Simulation summary

| formula | symmetry | system | method | principal component of A(¹⁴N) with the smallest absolute value [MHz] | intermediate-magnitude principal value of the ¹⁴N hyperfine tensor [MHz] | largest-magnitude principal value of the ¹⁴N hyperfine tensor [MHz] | core-polarization contribution to the ¹⁴N isotropic hyperfine coupling constant [MHz] |
|---|---|---|---|---|---|---|---|
| boron nitride | F-43m | Cr-for-B substitution, charge 0, spin 3/2, about C2v symmetry, nucleus: N with 3 B at 1.49 to 1.53 Å and 1 Cr at 1.81 Å, 1.81 Å from the atom with the most spin, mean of 2 alike | hybrid DFT (HSE06) | 0.81 | -2.09 | -2.92 | -0.43 |
| aluminium nitride | - | Si-for-Al substitution next to an O-for-N substitution, charge -1, spin 1/2, about Cs symmetry, nucleus: N with 4 Al at 1.88 to 1.90 Å, 3.62 Å from the atom with the most spin, mean of 2 alike | hybrid DFT (HSE06) | 16.5 | 16.6 | 20.2 | -0.80 |